cubic Ag(110)/tetragonal PbTiO3(100) junction, coincidence cell 2
functional: r²SCAN+rVV10
shortest distance across: 2.33 Å
interface dipole: 0.523 eV

P-3m1 TiS2(0001) on P-3m1 CaMg2As2(0001)
functional: r²SCAN+rVV10 with HSE06 band edges
valence offset (film less substrate): -0.0992 eV
conduction offset (film less substrate): -1.33 eV

cubic PtAl(111)/hexagonal GaS(0001) junction
functional: r²SCAN+rVV10
shortest distance across: 2.42 Å
interface dipole: 0.935 eV

cubic Au(110)/tetragonal AcOBr(001) junction, coincidence cell 2
functional: r²SCAN+rVV10
shortest distance across: 3.18 Å
interface dipole: 0.310 eV

RuO2(110)–monolayer HfSe2 interface
functional: r²SCAN+rVV10
unrelaxed work of separation: 0.341 J/m²
spacing: 2.36 Å
work function of the contact: 5.46 eV
change of vacuum level on adding the sheet: 0.0371 eV

In0.5Al0.5As/GaAs0.5Sb0.5 on InP(001)
functional: HSE06 + spin-orbit coupling
electron barrier from the first layer into the second: -0.0216 eV
hole barrier from the first layer into the second: -0.667 eV
calculated first layer's gap: 1.43 eV
calculated second layer's gap: 0.741 eV

cubic BaF2(111) with a trigonal BaMg2As2(0001) overlayer
functional: r²SCAN+rVV10 with HSE06 band edges
valence offset (film less substrate): 6.30 eV
conduction offset (film less substrate): -0.964 eV

trigonal Te(10-10)/orthorhombic PbCl2(100) junction, coincidence cell 2
functional: r²SCAN+rVV10
work of separation: 0.165 J/m²
shortest distance across: 3.35 Å
interface dipole: -0.364 eV

I41/a AgTcO4(001) on P21/c TaON(100)
functional: r²SCAN+rVV10 with HSE06 band edges
valence offset (film less substrate): -1.18 eV
conduction offset (film less substrate): -1.74 eV

cubic AlP(110)/monoclinic Te2O5(001) junction
functional: r²SCAN+rVV10
work of separation: 1.49 J/m²
shortest distance across: 1.77 Å
interface dipole: 0.280 eV

hexagonal Hf5Ge3(0001)/cubic Be2C(111) junction
functional: r²SCAN+rVV10
remark: this method failed a lab check: work of separation
work of separation: 1.86 J/m²

trigonal CaMg2Bi2(01-11) with a cubic CaTe(100) overlayer, coincidence cell 3
functional: r²SCAN+rVV10 with HSE06 band edges
valence offset (film less substrate): -1.31 eV
conduction offset (film less substrate): 0.142 eV

orthorhombic Cu3Sn(100)/orthorhombic PbCl2(001) junction
functional: r²SCAN+rVV10
shortest distance across: 2.35 Å
interface dipole: 0.348 eV

tetragonal MgF2(110)/cubic InAs(110) junction
functional: r²SCAN+rVV10
work of separation: 0.295 J/m²
shortest distance across: 2.42 Å
interface dipole: -0.145 eV

cubic Mo(110)/hexagonal Ti2AlC(0001) junction
functional: r²SCAN+rVV10
work of separation: 5.02 J/m²
shortest distance across: 2.59 Å
contact potential: -0.00917 eV

orthorhombic IrSi(010)/tetragonal LaOF(100) interface
functional: r²SCAN+rVV10 with HSE06 band edges
remark: this method failed a lab check: a barrier's change between two metals on one substrate
electron barrier: 2.73 eV
hole barrier: 3.67 eV

junction between In0.1875Al0.3125Ga0.5As0.375P0.625 and GaAsP (18.75% P) grown on GaAs(001)
functional: HSE06 + spin-orbit coupling
electron barrier from the first layer into the second: -0.126 eV
hole barrier from the first layer into the second: -0.380 eV
calculated first layer's gap: 1.97 eV
calculated second layer's gap: 1.46 eV

P6/mmm AlB2(0001) on R-3m Ba2NF(0001)
functional: r²SCAN+rVV10
shortest distance across: 3.14 Å
interface dipole: 3.03 eV

tetragonal SnO2(100) with an orthorhombic Bi2Al4O9(100) overlayer, coincidence cell 2
functional: r²SCAN+rVV10 with HSE06 band edges
valence offset (film less substrate): 2.33 eV
conduction offset (film less substrate): 3.33 eV

ordered Hf0.5Ti0.5C [R-3m]
functional: DFT (r2SCAN)
work of adhesion to sapphire(0001) by r2SCAN: 0.79 J/m²
energy of the interface with sapphire(0001) by r2SCAN: 2.88 J/m²
wetting ratio with sapphire(0001) by r2SCAN: 0.22

orthorhombic Sn2S3(001)/cubic ZrO2(111) junction
functional: r²SCAN+rVV10
work of separation: 0.411 J/m²
shortest distance across: 2.33 Å
interface dipole: 0.507 eV

rhombohedral Bi2Te3(0001)/cubic TlBr(110) junction, coincidence cell 2
functional: r²SCAN+rVV10
work of separation: 0.292 J/m²
shortest distance across: 3.51 Å
interface dipole: -0.0752 eV

cubic Cs2ZrCl6(111)/hexagonal ZnS(10-10) [4H polytype] junction
functional: r²SCAN+rVV10
work of separation: 0.308 J/m²
shortest distance across: 2.52 Å
interface dipole: -1.62 eV

monolayer GaS on Mo(100)
functional: r²SCAN+rVV10 with HSE06 band edges
remark: the sheet didn't stay whole; this method failed a lab check: a barrier's change between two contacts, against spectra
electron barrier: 1.35 eV
hole barrier: 1.92 eV